- atomic Cl adsorbed on N-terminated ε-TaN(10-11): rev-vdW-DF2 shortest Cl-Ta distance (adsorbate Cl, surface Ta) 2.46 Å